Calculated properties

According to r²SCAN, tetragonal TiCuAl4 in #139 has a resistivity at 300 K of a square wire 8 nm wide in r2SCAN of 26.3 μΩ cm.
According to GGA-PBEsol, B2 NiGa in #221 has a shear modulus of 50 GPa and a Young's modulus of 137 GPa.
At the r²SCAN level, triclinic BeHfSiO5 in #1 shows a density of 5.62 g/cm³, an energy above competing phases of 210 meV/atom and a cohesive energy of 6.75 eV/atom.
At the r²SCAN level, orthorhombic AgZn3 in #25 shows a density of 8.50 g/cm³, an energy above competing phases of 8 meV/atom, a cohesive energy of 1.85 eV/atom and a states at Fermi level of 0.21 per eV per atom.
At the r²SCAN+U, with HSE06's ε∞ level, monoclinic La2NiTiO6 in #11 shows a static permittivity of 37.
According to r²SCAN, hexagonal Hf3VB8 in #191 has a density of 9.96 g/cm³, an energy above competing phases of 28 meV/atom, a cohesive energy of 7.08 eV/atom and a states at Fermi level of 0.22 per eV per atom.
According to r²SCAN with the gap of HSE06, with independent particles, triclinic Pd8O4BrCl7 in #1 has a film's extinction coefficient k at 193 nm of 1.14 and a film's refractive index n at 193 nm of 2.15.
At the a fit to the RPA's screening (on r²SCAN's bands) level, tetragonal BeH2 in #136 shows an inverse range of the screening of 1.31 Å⁻¹.
At the r²SCAN level, Al2BiAs in I-42d shows a net moment of 0.0 μB/atom.
According to HSE, orthorhombic Ba2ZnAs2 in #72 (temperature: 300) has a lattice thermal conductivity in its best direction at 300 K by the Boltzmann equation in HSE06 of 1.56 W/(m K), a mean lattice thermal conductivity with one isotope of each element at 300 K by the Boltzmann equation in HSE06 of 1.27 W/(m K), a share of the heat-carrying phonons' scattering that is by four-phonon collisions at 300 K by the Boltzmann equation in HSE06 of 6.4 %, a free path beyond which half of the heat is carried at 300 K by the Boltzmann equation in HSE06 of 19.0 nm, a lattice thermal conductivity along a at 300 K by the Boltzmann equation in HSE06 of 1.01 W/(m K) and a lattice thermal conductivity along b at 300 K by the Boltzmann equation in HSE06 of 1.23 W/(m K).
At the GGA-PBEsol level, orthorhombic Cr4AlB4 in #71 shows a net moment of 0.0 μB/atom.
According to r²SCAN, for the best-conducting or the mean polarisation, BaLaO2 in I41/amd has an energy of the lowest plasmon for the best-conducting or the mean polarisation of 2.15 eV.